Computed values

According to RPBE//rev-vdW-DF2, Co(acac)2 + O → Co(acac) + CH₃C(O)₂CHC(CH₃)O, all adsorbed on Co(0001) (acac: acetylacetonate) (remark: only an estimate, as no saddle converged) has an activation energy Ea (reference: reactants adsorbed separately) of 2.55 eV.

According to rev-vdW-DF2, H₂* + F* → HF* + H* on RuAl (110), mixed Al–Ru terminated surface (remark: this method missed its lab check; DFT didn't follow the whole path; the saddle is mainly another motion than the bond's breaking) has an activation energy Ea (reference: reactants adsorbed separately) of 1.01 eV.

At the RPBE//rev-vdW-DF2 level, the reaction Hf(MeCp)(NH)* + H* → Hf(NH)* + MeCpH* on Hf/N-terminated HfN(100) (MeCpH: 1-methylcyclopentadiene) (remark: the saddle is only one stage's, and another may be higher; a lower path, on which other bonds change too, may exist; DFT didn't follow the whole path) shows an activation energy Ea (reference: reactants adsorbed separately) of 2.65 eV.

At the r2SCAN+rVV10//rev-vdW-DF2 level, the surface reaction AlH(CH₃)₂(ads) + NiCl₂(ads) → AlH(CH₃)₂Cl(ads) + NiCl(ads) on Al-terminated NiAl(100) (remark: the same calculation in rev-vdW-DF2 missed its lab check) shows an activation energy Ea (reference: reactants adsorbed separately) of 0.38 eV.

According to rev-vdW-DF2, the reaction TiCpCl3* + SiI3* → TiCpCl2* + SiClI3* on Si/Ti-terminated C54-TiSi2(131) (axes a < b < c) (remark: this method missed its lab check; only an estimate, as no saddle converged; a reactant or product has no intact minimum) has an activation energy Ea (reference: reactants adsorbed separately) of 1.67 eV.

At the rev-vdW-DF2 level, the reaction H₂* + Cl* → HCl* + H* on Al/Sc-terminated Al₃Sc(111) precovered with 8.6 Cl per nm² (1.16 nm² cell) (remark: this method missed its lab check on clean surfaces' barriers) shows an activation energy Ea (reference: reactants adsorbed separately) of 1.35 eV and an ETS − E(separately adsorbed products) of 0.49 eV.

According to rev-vdW-DF2, the reaction Rh(acac)(cod)* + O* → Rh(acac)* + cyclo[CH(O)CH2CH2CHCHCH2CH2CH]* on Rh(111) precovered with 5.1 O per nm² (1.57 nm² cell, acac: acetylacetonate, cod: 1,5-cyclooctadiene) (remark: this method missed its lab check on clean surfaces' barriers; the barrier may be far too high, as the path may not begin at the reactant's lowest pose; the path may rise further; only an estimate, as no saddle converged) has an activation energy Ea (reference: reactants adsorbed separately) of 2.97 eV.

At the rev-vdW-DF2 level, the step in which adsorbed WF₆ and adsorbed Zn react to give adsorbed WF₅ and adsorbed ZnF on W(110) (remark: this method missed its lab check; an adsorbed state has a lower form, perhaps behind a barrier; only an estimate, as no saddle converged; further bonds break past the saddle) shows an activation energy Ea (reference: reactants adsorbed separately) of 0.07 eV.